Calculations on the reactant complex of the gas-phase abstraction Ru(chd)(CO)3 + OH → Ru(cyclo[CH2CHCHCHCHCH])(CO)3 + H2O (doublet; chd: 1,3-cyclohexadiene) with ωB97X-V yield a d(Ru–O) of the additional bond between the reactants of 2.00 Å, a bond order (Mayer) of the additional Ru···O bonding interaction between the reactants of 0.85, a q_Hirshfeld (first reactant fragment) of 0.30 e and a net unpaired spin population on the atoms from the first reactant of 0.90.
With ωB97M-V//r2SCAN+rVV10, we obtain for the reaction HfI2* + F* + SiI4(g) → HfI3* + SiFI3(g) at a top Hf atom (originally bonded to 5 F and 1 O) on amorphous HfO2 (6.7 F nm⁻²) (1.19 nm² cell) (remark: not checked against measurements; a state may be metastable; one patch of a glass that a learned potential made; the surface is metastable, as it has a lower form) a ΔE_uptake of the ligand of -0.07 eV.
With r2SCAN+rVV10, we obtain for pseudomorphic Ir on bare TiN(111), ending in Ti (3 monolayers) (remark: the slab's magnetism may be an artefact) a WF of 5.38 eV, a minimum interatomic distance between the first monolayer and substrate Ti of 2.67 Å, a Bader atomic charge averaged over the first layer of -0.72 e, a surface-layer spin moment per atom, magnitude, from Hirshfeld analysis of 0.79 μ_B and a d-band center of the top layer relative to the Fermi level of -1.96 eV.
With DFT (r2SCAN), we obtain for a Zn atom (bonded to 4 O; 3.51 Å from the defect) at an O vacancy holding two H (charge +2; as one H on metal and a hydroxyl; the missing O was bonded to 1 In and 3 Zn; nearest metals Zn at 1.9 Å, Zn at 2.0 Å, Zn at 2.4 Å, In at 2.6 Å and Ga at 3.1 Å) in amorphous InGaZnO_x (In/Ga/Zn molar ratio 1/1/4) (remark: not checked against measurements; a learned potential made the glass; without the cell's charged background, about 0.2 eV higher per unit of positive charge; with the core hole its sign may differ) a Zn 1s binding energy shift in the initial-state approximation, relative to the Zn mean in the pristine film of 0.50 eV and an initial-state Zn 1s core-level shift (CLS) from the same atom's binding energy in the pristine structure of -0.07 eV.
Calculations on the chlorine interstitial in PtAl2 (No. 225) (most stable site, Cl taken from Cl2 gas) with RPBE on rescaled r2SCAN geometries (remark: not checked against measurements; a lower, broken-up form of the interstitial isn't counted) yield an E_sol (no ZPE) of 2.52 eV and an energy of solution corrected for zero-point vibrations using r2SCAN frequencies of 2.54 eV.
With r2SCAN+rVV10, we obtain for w-GaN:Sc with Sc at 41.7% of cation sites ((0001) film at 0% biaxial strain, one quasi-random Ga28Sc20N48 cell, single domain) (remark: this method missed its lab check) a d33,f (clamped film, out-of-plane) of 9.93 pm/V.
With PBEsol ΔSCF on r2SCAN+rVV10 geometries, we obtain for a surface Rh atom (bonded to 9 Rh, and to N and 3 Si of the adsorbate; level with the adsorbate-free surface's top heavy atom) beside reacted trisilylamine (split into H3NSi3 (on Rh) and 6 × H (on Rh)) on Rh(111) (clean surface) (coverage 1.01 per nm²) (remark: its lab check passed, but had no case like this; other products may be lower) a Rh 3d5/2 core-level binding energy relative to EF (calibrated against one experimental peak) of 307.33 eV and a binding energy offset of the rhodium 3d5/2 photoemission peak from the substrate's own peak of 0.11 eV.
Calculations on bis(tert-butylimido)bis(dimethylamido)molybdenum adsorbed on a full inhibitor layer of bis(dimethylamino)dimethylsilane (bound by SiMe2(NMe2)2 → SiC4H12N* + C2H6N*; 1.3 per nm²), less one molecule per cell, on bare W(110) (1.48 nm² cell) with r2SCAN+rVV10 yield a nearest-neighbour distance from the molecule's H to surface W of 2.46 Å, a vertical distance of the precursor's Mo above the undisturbed layer's highest heavy atom of 2.1 Å and a net molecular charge in the adsorbed state (Bader partitioning) of -0.06 e.
With r2SCAN+rVV10, we obtain for EtCOOH adsorbed on amorphous SiO2 with 2.1 OSiMe3 and 2.1 OH per nm² (coverage 0.69 per nm², intact) (remark: distant slab atoms move, so it may depend on the cell's size; one small patch, and a learned potential made the glass; the surface is metastable, as it has a lower form; at best metastable, as a reacted form is lower in r2SCAN+rVV10) a substrate deformation energy E_def,sub of 0.22 eV, an adsorbate contribution to the deformation energy of 0.09 eV, an E_int between the deformed adsorbate and surface of -1.11 eV and an Ec^nl contribution to E_ads of -0.35 eV.
With harmonic transition-state theory on r2SCAN+rVV10//rev-vdW-DF2, we obtain for NH_ads → H_ads + N_ads on IrAl(110), Al/Ir-terminated (remark: the same calculation in rev-vdW-DF2 missed its lab check on barriers) a log₁₀ of the forward rate constant kf (s⁻¹) at 200 °C of -2.3, a log₁₀ of the forward rate constant kf (s⁻¹) at 300 °C of 0.5, a log₁₀ of the forward rate constant kf (s⁻¹) at 400 °C of 2.4 and a log10 of the reverse rate constant in s⁻¹ at 300 °C, per site at unit coverages of 1.7.
With TASK on r2SCAN geometries, we obtain for InGaZnO4 (R3m) with [Hf_Ga] = 4.9×10²⁰ cm⁻³ (4% of all Ga sites) (crystal with Ga and Zn in separate layers, periodic array of neutral dopants, at the undoped r2SCAN lattice, no spin-orbit coupling) (remark: not checked against measurements) a mean energy of the Hf d level in the conduction band relative to the VBM of 6.13 eV, an offset from the valence band maximum to the low-energy edge of the hafnium d resonance in the conduction band of 5.93 eV, an energy above the valence band edge of the top of the Hf d level in the conduction band of 6.32 eV, an occupied fraction of the conduction-band hafnium d level of 0.0 % and a dopant (Hf) contribution to the Hf d level within the conduction band (CB) of 43 %.
With ωB97X-D3(BJ), we obtain for gaseous InOCl⁻ (doublet, anion of: chlorooxoindium) a zero-point vibrational energy (ZPVE) of 0.052 eV.
Calculations on MoCl5 adsorbed on a full inhibitor layer of butylphosphonic acid (bound by BuPO3H2 + OH* → PC4H10O3* + H2O; 4.5 per nm²), less one molecule per cell, on hydroxylated m-ZrO2(-111) with 4.5 bridging OH/nm² (1.33 nm² cell, gas at 10 Pa) with transition-state theory on rev-vdW-DF2//r2SCAN+rVV10 (remark: not checked against measurements; the reference layer relaxed to a lower form; with estimated vibrations) yield a log10 of the equilibrium site occupancy (fraction of sites) by the intact molecule at 400 °C, neglecting reactions of -8.9.
Calculations on the initial uptake of tricarbonyl(trimethylenemethane)ruthenium after the inhibitor 3-hexyne (100 Pa; a layer with a one-molecule gap in each cell wherever it stays) on clean Ru(0001) vs. amorphous TiO2 with 4.1 OH/nm² (precursor at 10 Pa) with transition-state theory on optB88-vdW//r2SCAN+rVV10 (no better than guessing on published processes) (remark: r2SCAN+rVV10 missed its lab check on sticking probabilities; first steps on ideal surfaces, not a film's selectivity; one patch of a glass that a learned potential made; the limits are for a further step that takes 1 s or no time; this approach missed its lab check on selectivity; uptake on Ru(0001) is rough; uptake on TiO2 is rough) yield a lower estimate of log10 of the relative uptake rate, Ru(0001) vs. TiO2, at T = 350 °C of -5.7 and an upper limit of log10(R_Ru(0001)/R_TiO2) for uptake at 350 °C of -3.7.
Calculations on an O atom (bonded to 1 Ga and 3 Zn at 1.87 to 2.21 Å) in amorphous InGaZnO_x (In/Ga/Zn molar ratio 1/3/6) (defect-free, quenched sample 3) with r2SCAN with semicore states (remark: such values missed their lab check; a learned potential made the glass; the sign means little, as η is near 1) yield an electric quadrupole coupling constant C_Q of the O-17 nucleus of 3.28 MHz.
With scalar-relativistic LDA, we obtain for the P–Tc pair (neutral atoms, isolated) (lowest electronic state found, head-on collision, by centre-of-mass energy) (remark: not checked against measurements) a classical turning point at 1 eV of 1.574 Å, a classical turning point at 3 eV of 1.526 Å, a classical turning point at 10 eV of 1.411 Å, a classical turning point at 30 eV of 1.234 Å, a classical turning point at 100 eV of 0.998 Å and a classical turning point at 300 eV of 0.770 Å.
Calculations on a Ga atom (neighbours O at 1.81, 1.83 and 1.94 Å; H at 1.58 Å; nearest metal Zn at 3.06 Å; 1.58 Å from the defect) at an O vacancy holding one H (charge -1; as H on metal; the missing O was bonded to 1 In, 1 Ga and 1 Zn; nearest metals Zn at 1.6 Å, Ga at 2.0 Å, In at 2.5 Å, Ga at 3.2 Å and Zn at 3.7 Å) in amorphous InGaZnO4 of low density (4.75 g/cm³) with r2SCAN ΔSCF (remark: not checked against measurements; a learned potential made the glass; metals trap two of the electrons, and in HSE06 such forms are almost never as stable as charge +1; without the cell's charged background, about 0.2 eV higher per unit of positive charge) yield a Ga 2p chemical shift in binding energy, referenced to the average of all Ga sites in the defect-free film of -0.02 eV.
With hybrid DFT (HSE06), we obtain for an O vacancy with added 2 H near the interface of amorphous Al2O3 on amorphous InGa3Zn2O8 (1.2 Å into the amorphous Al2O3 from interface 1) (remark: one site in one model; the passivant doesn't stay bonded at the defect; its depth differs with its charge) a net spin magnetic moment in charge state +4 of 0.00 μ_B.
With HSE06 + Boltzmann transport with a constant mean free path, we obtain for rocksalt SnP (r2SCAN structure) (remark: the same calculation in r2SCAN missed its lab check) an apparent carrier concentration from the magnitude of the mean Hall coefficient at 295 K of 2.63 ×10²² cm⁻³ and a Hall mobility at 295 K divided by the mean free path in nm of 2.58 cm² V⁻¹ s⁻¹.
Calculations on a single Ru adatom on Ta(110) with both in-plane lattice constants reduced by 3% with transition-state theory on PBEsol with r2SCAN+rVV10's prefactor (remark: not checked against measurements) yield an adatom hop rate per path along the easy diffusion direction at 25 °C of 68 s⁻¹, an adatom hop rate per path along the easy diffusion direction at 100 °C of 8400 s⁻¹, an adatom hop rate per path along the easy diffusion direction at 250 °C of 2e+06 s⁻¹ and an adatom hop rate per path along the easy diffusion direction at 400 °C of 4.3e+07 s⁻¹.
With optB88-vdW//rev-vdW-DF2, we obtain for the CH3C(CH)(O)O* fragmentation step giving CH3C(O)O* + CH* on an Ru(10-11) slab (remark: the same calculation in rev-vdW-DF2 missed its lab check) a transition-state energy relative to the adsorbed reactant of 0.26 eV.
With DFT-LDA, we obtain for TiO2 in the rutile structure with Ti partially replaced by Sc and Sb (4 and 4, respectively, in 8 formula units) (lowest arrangement found, stress-free, space group Cmmm, the ideal rutile cell's axes a ≤ b) (remark: the same calculation in PBEsol on the r2SCAN+rVV10 structure missed its lab check) an ε∞,aa of 4.38, a high-frequency relative permittivity ε∞ in the b direction of 4.38 and an optical dielectric constant along the c axis of 4.91.
Calculations on ferroelectric orthorhombic (Pca2_1) HfO2 with 4.69% uncompensated oxygen vacancies (per O site) (stress-free, Hf32O61 cell, uniform polarization reversal through the tetragonal structure) with DFT (r2SCAN) (remark: the same calculation in r2SCAN+rVV10 missed its lab check; real films switch at far lower fields) yield an intrinsic Ec from the steepest slope of the path (forward) of 18.7 MV/cm and a theoretical intrinsic coercivity from the steepest slope of the polarization-reversal path, backward of 18.5 MV/cm.
With r2SCAN+rVV10, we obtain for the reaction [C4H9S]* + WCl5 → Cl* + [C4H9S]WCl4 at a full inhibitor layer of butanethiol (bound by BuSH → C4H9S* + ½ H2; 5.6 per nm²) on pristine (100) surface of TiN (1.78 nm² cell) (remark: not checked against measurements; in the adsorbed product the ligand only bridges to the surface; other bonds change too; the reference layer relaxed to a lower form) a ΔE, separated reactants → adsorbed products of 0.07 eV.
With scalar-relativistic Hartree-Fock, we obtain for the Cr–Fe pair (neutral atoms, isolated) (lowest electronic state found, head-on collision, by centre-of-mass energy) (remark: not checked against measurements) a classical turning point at 3 eV of 1.942 Å, a classical turning point at 10 eV of 1.517 Å, a classical turning point at 30 eV of 1.175 Å, a classical turning point at 100 eV of 0.903 Å, a classical turning point at 300 eV of 0.695 Å and a classical turning point at 1000 eV of 0.511 Å.
With DD-r2SCAN, we obtain for interstitial Ir in beta-Si3N4 (P63/m) (net spin 2 μB at charge +1 and 1 μB at charge 0) (remark: such values missed their lab check) a relaxation energy in charge state +1, from the equilibrium geometry of charge state 0 of 1.65 eV, a Huang–Rhys S of the final charge state +1 after a vertical transition at the geometry of charge state 0 of 100, a 1D effective phonon energy ħΩ, charge +1, +1/0 CCD of 15 meV, a relaxation energy in charge state 0, from the equilibrium geometry of charge state +1 of 1.14 eV, a Huang–Rhys S of the final charge state 0 after a vertical transition at the geometry of charge state +1 of 63 and a 1D effective phonon energy ħΩ, charge 0, +1/0 CCD of 15 meV.
Calculations on SiH3N(CH3)2_ads → SiH2N(CH3)2_ads + H_ads on silicon-terminated Mo5Si3(110) with optB88-vdW//rev-vdW-DF2 (remark: the same calculation in rev-vdW-DF2 missed its lab check; no saddle was found on the path) yield a ΔE_max of the proposed path vs. adsorbed reactant of 0.00 eV and a barrier along the proposed path, relative to the gas-phase reactant of -1.41 eV.
Calculations on a Si atom (bonded to 1 O at 1.74 Å, 1 Si at 2.33 Å and 1 Ge at 2.44 Å; 3.1 Å from the defect's centre; 0.8 Å into the amorphous SiO2 from the interface) at an O vacancy with added F (charge -1; 3.8 Å into the amorphous SiO2 from the interface) in a stack of SiO2 on Si0.75Ge0.25(001) biaxially strained to the Si lattice constant with r2SCAN ΔSCF on HSE06 geometries (remark: atoms' shifts narrowly missed their lab check; one small model of the interface; the alloy is an ordered stand-in; the frozen core made Si's shifts 12% too large in test molecules; includes this model's interface dipole) yield a Si 2p XPS chemical shift relative to the average binding energy inside defect-free Si0.75Ge0.25 of -0.59 eV.
With PBE0-D3(BJ)/SMD//B3LYP-D4 with no outer waters, we obtain for the aqueous conversion of [Mn(C2H6O7P2)(H2O)4] (octahedral, sextet, ligand bound by 2 phosphoryl O, protonated at alcohol O and phosphoryl O ×2) to [Mn(C2H6O7P2)(H2O)3] (trigonal bipyramidal, sextet, ligand bound by 2 phosphoryl O, protonated at alcohol O and phosphoryl O ×2) (balanced by liquid water; ligand, in any protonation state: 1-hydroxyethane-1,1-diphosphonate) (remark: not checked against measurements) a standard free energy change ΔG° at 25 °C of 9.7 kJ/mol.
Calculations on the gas-phase reaction H2O + cyclo[CH2SiH2CH2SiH2] → CH3SiH2CH2SiH2OH (second reactant: a molecular model of a carbosilane ring of two Si; surface modeled: a low-k organosilicate) with PBE0-D3(BJ)//ωB97X-D3(BJ) (remark: not checked against measurements) yield a H(products) − H(reactants) at 298 K of -165.6 kJ/mol.
Calculations on an In atom (bonded to 7 O; to 6 O without the defect; 3.15 Å from the defect) at an O vacancy holding one H (charge +1; as H on metal; the missing O was bonded to 2 In and 2 Ga; nearest metals In at 2.2 Å, Ga at 2.4 Å, Ga at 2.4 Å, In at 2.8 Å and Ga at 3.4 Å) in amorphous In-Ga mixed oxide with a molar In-to-Ga ratio of 1:1 with LAK on r2SCAN geometries (remark: such values missed their lab check, which had only other elements; a learned potential made the glass) yield a C_Q(¹¹⁵In) of -227 MHz.
With r2SCAN+rVV10//rev-vdW-DF2, we obtain for Si3H8* → SiH3SiH2SiH2* + H* on Si-terminated C54-TiSi2(111) (8.8 preadsorbed Si/nm²) (1.36 nm² cell) (remark: not checked against measurements) a ΔE of reaction with adsorbates at infinite separation of -0.80 eV.